| Compound | Space group | Functional | Remark | ΔH_mix relative to BaAl2S4 (Cccm) and SrAl2S4 (Cccm) [meV atom⁻¹] |
|---|---|---|---|---|
| BaSrAl4S8 | C222 | AM05 | doubtful: it includes the strain energy of another functional's geometry | 1.783 |